Q: What does r²SCAN give for orthorhombic ScAg2Zn6 [Immm]?
A: The average Bader volume of Sc is 11.9 Å³, the average Bader volume of Ag is 18.2 Å³ and the average Bader volume of Zn is 16.2 Å³.

Q: What does r²SCAN give for hexagonal Y3PdZn3Ge2 [P-62m]?
A: The average Bader volume of Y is 15.8 Å³, the average Bader volume of Pd is 23.5 Å³, the average Bader volume of Zn is 17.1 Å³ and the average Bader volume of Ge is 26.9 Å³.

Q: What does r²SCAN give for tetragonal Ag2CuTeS4 [I-4]?
A: The average Bader volume of Ag is 21.9 Å³, the average Bader volume of Cu is 13.6 Å³, the average Bader volume of Te is 24.9 Å³ and the average Bader volume of S is 25.3 Å³.

Task: estimate the r²SCAN+rVV10 result for triclinic C20H10N4O2 [P-1].
Answer: average Bader volume of C 9.6 Å³, average Bader volume of H 5.2 Å³, average Bader volume of O 16.9 Å³ and average Bader volume of N 17.3 Å³

Task: estimate the r²SCAN result for monoclinic Sr4AgGa [C2/c].
Answer: average Bader volume of Sr 29.5 Å³, average Bader volume of Ag 51.6 Å³ and average Bader volume of Ga 65.0 Å³

Q: What does r²SCAN give for orthorhombic Hf3CuN [Cmcm]?
A: The average Bader volume of Hf is 15.4 Å³, the average Bader volume of Cu is 20.9 Å³ and the average Bader volume of N is 11.9 Å³.

Q: What does r²SCAN give for rhombohedral Sr3W2O9 [R-3c]?
A: The average Bader volume of Sr is 16.6 Å³, the average Bader volume of W is 8.7 Å³ and the average Bader volume of O is 13.3 Å³.

Task: estimate the r²SCAN result for hexagonal TiCo3B2 [P6/mmm].
Answer: average Bader volume of Ti 9.9 Å³, average Bader volume of Co 10.8 Å³ and average Bader volume of B 7.6 Å³

Q: What does r²SCAN give for MnPt5As [P4/mmm]?
A: The average Bader volume of Mn is 9.7 Å³, the average Bader volume of Pt is 17.6 Å³ and the average Bader volume of As is 12.8 Å³.

Q: What does r²SCAN+rVV10 give for C18H16N2S3 [C2/c]?
A: The average Bader volume of C is 10.1 Å³, the average Bader volume of H is 6.5 Å³, the average Bader volume of N is 15.1 Å³ and the average Bader volume of S is 24.6 Å³.

Q: What does r²SCAN give for Ti5In2Sb [I4/mmm]?
A: The average Bader volume of Ti is 14.0 Å³, the average Bader volume of In is 24.1 Å³ and the average Bader volume of Sb is 28.2 Å³.

Q: What does r²SCAN give for monoclinic ScCuZn11 [C2/m]?
A: The average Bader volume of Sc is 12.5 Å³, the average Bader volume of Cu is 13.5 Å³ and the average Bader volume of Zn is 14.7 Å³.

Q: What does r²SCAN give for orthorhombic ScCo2B4 [Immm]?
A: The average Bader volume of Sc is 8.3 Å³, the average Bader volume of Co is 9.9 Å³ and the average Bader volume of B is 8.1 Å³.

Task: estimate the r²SCAN+U result for monoclinic K2PuCl6 [C2/m].
Answer: average Bader volume of K 23.5 Å³, average Bader volume of Pu 17.7 Å³ and average Bader volume of Cl 35.6 Å³

Task: estimate the r²SCAN+rVV10 result for NaLaSn2Se4 [P2/m].
Answer: average Bader volume of Na 9.7 Å³, average Bader volume of La 22.4 Å³, average Bader volume of Sn 23.9 Å³ and average Bader volume of Se 35.3 Å³

Task: estimate the r²SCAN result for tetragonal HoTiGe [P4/nmm].
Answer: average Bader volume of Ho 18.2 Å³, average Bader volume of Ti 14.3 Å³ and average Bader volume of Ge 29.5 Å³

Q: What does r²SCAN+rVV10 give for triclinic C8H17NO8 [P-1]?
A: The average Bader volume of C is 6.5 Å³, the average Bader volume of H is 4.3 Å³, the average Bader volume of O is 16.4 Å³ and the average Bader volume of N is 10.4 Å³.

Task: estimate the r²SCAN result for monoclinic Sr5Cr2N6 [C2/c].
Answer: average Bader volume of Sr 18.7 Å³, average Bader volume of Cr 8.8 Å³ and average Bader volume of N 18.4 Å³

Task: estimate the r²SCAN+rVV10 result for orthorhombic CsLaMgSe3 [Cmcm].
Answer: average Bader volume of Cs 40.0 Å³, average Bader volume of La 22.1 Å³, average Bader volume of Mg 6.6 Å³ and average Bader volume of Se 44.1 Å³

Task: estimate the r²SCAN result for tetragonal MgTi4Pt5 [P4/mmm].
Answer: average Bader volume of Mg 5.2 Å³, average Bader volume of Ti 9.7 Å³ and average Bader volume of Pt 22.0 Å³

Q: What does r²SCAN give for NpCoGe2 [Cmcm]?
A: The average Bader volume of Np is 21.0 Å³, the average Bader volume of Co is 13.5 Å³ and the average Bader volume of Ge is 18.3 Å³.

Task: estimate the r²SCAN+U+rVV10 result for orthorhombic K2AgCuCl5 [Cmc21].
Answer: average Bader volume of K 19.9 Å³, average Bader volume of Ag 18.8 Å³, average Bader volume of Cu 13.1 Å³ and average Bader volume of Cl 29.8 Å³

Q: What does r²SCAN+U give for rhombohedral Sr3YCrO6 [R-3c]?
A: The average Bader volume of Sr is 16.3 Å³, the average Bader volume of Y is 12.9 Å³, the average Bader volume of Cr is 7.7 Å³ and the average Bader volume of O is 14.3 Å³.

Q: What does r²SCAN give for tetragonal Ti4CoZn [P4/mmm]?
A: The average Bader volume of Ti is 13.5 Å³, the average Bader volume of Co is 18.0 Å³ and the average Bader volume of Zn is 19.3 Å³.